DFT results

OH-terminated amorphous InGaZnO4 (6.9 OH/nm²), reaction O-In(NMe2)2* + H2O → O-In(NMe2)(OH)* + HNMe2 (co-reactant's ligand exchange; following O-H* + In(NMe2)3 → O-In(NMe2)2* + HNMe2; the grafted In is bonded to one O and one OH of the surface), 1.16 nm² surface cell / RPBE//r2SCAN+rVV10 (remark: not checked against measurements; one patch of a glass that a learned potential made) / energy of adsorption before reaction, with negative values for bound states -0.28 eV / energy of reaction between isolated reactants and isolated products -0.34 eV / ΔE_rxn from the separated reactants to the separated products, at the most favourable site found -0.63 eV / E_rxn with the gaseous product still adsorbed, relative to the separated reactants -1.01 eV / energy needed to release the adsorbed product into the gas phase 0.67 eV